First-principles data

rev-vdW-DF2 gives N(CH<sub>3</sub>)<sub>2</sub> on O-precovered Mo(110) (10.7 O/nm²) (supercell area of 1.12 nm²) (remark: the layer has a lower arrangement that the search missed) a shortest H-Mo distance (adsorbate H, surface Mo) of 2.14 angstrom, a shortest N-Mo distance (adsorbate N, surface Mo) of 2.12 angstrom, a longest carbon-hydrogen bond length in the adsorbate of 1.12 angstrom and a longest carbon-nitrogen bond length in the adsorbate of 1.48 angstrom.